Simulation summary

Within DFT (LDA), VMo2O8 (space group P-3m1) is found to have a magnetic moment of 0.1 μB per atom.